Q: What does mBEEF give for rhombohedral AuNaF6 (R-3m, #166) (pressurized to 1.5 GPa)?
A: The volume is 13 Å³ per atom.

Q: What does HSE06 give for cubic Ag4AlTa (F-43m, #216) (remark: without LO-TO splitting)?
A: The top optical phonon is 304 cm⁻¹.